DFT results

MnZnS2 [Cm] (+1% biaxial strain in the (001) plane) was studied in GGA-PBEsol, where its net moment equals 0.00 μB per atom.